Computed values

Crystal  Symmetry  Theory  Result
Hg2Cs3F9  P-3m1  r²SCAN  first-order pressure coefficient of the electronic gap -6.4 meV/GPa; calculated dE_g/d ln V 0.15 eV; calculated dE_g^dir/d ln V 0.15 eV; logarithmic volume derivative of the magnetic moment 0.35; bulk modulus B 23.3 GPa
C9H9ClN2O2  P-1  r2SCAN+rVV10  first-order pressure coefficient of the electronic gap -91.1 meV/GPa; calculated dE_g/d ln V 1.28 eV; calculated dE_g^dir/d ln V 1.03 eV; bulk modulus B 14.0 GPa
C26H26Cu2N8O8  P-1  r2SCAN+rVV10  first-order pressure coefficient of the electronic gap 33.4 meV/GPa; calculated dE_g/d ln V -0.43 eV; calculated dE_g^dir/d ln V 0.63 eV; bulk modulus B 13.0 GPa
lithium zinc orthogermanate  Pmn2_1  r²SCAN  first-order pressure coefficient of the electronic gap 31.6 meV/GPa; calculated dE_g/d ln V -2.97 eV; calculated dE_g^dir/d ln V -2.97 eV; bulk modulus B 94.1 GPa
NH4MnAs3S6  R3  r²SCAN  first-order pressure coefficient of the electronic gap -145 meV/GPa; calculated dE_g/d ln V 2.86 eV; calculated dE_g^dir/d ln V 3.05 eV; logarithmic volume derivative of the magnetic moment 0.05; bulk modulus B 19.8 GPa
LaSi2P6  Cmc2_1  r²SCAN  first-order pressure coefficient of the electronic gap -28.6 meV/GPa; calculated dE_g/d ln V 1.85 eV; calculated dE_g^dir/d ln V 1.81 eV; bulk modulus B 64.7 GPa
LiSrAlF6  P-31c  r²SCAN  first-order pressure coefficient of the electronic gap 89.3 meV/GPa; calculated dE_g/d ln V -5.90 eV; calculated dE_g^dir/d ln V -5.91 eV; bulk modulus B 66.1 GPa
C14H18Br2I2N2  P-1  r2SCAN+rVV10  first-order pressure coefficient of the electronic gap -8.4 meV/GPa; calculated dE_g/d ln V 0.07 eV; calculated dE_g^dir/d ln V 0.12 eV; bulk modulus B 8.7 GPa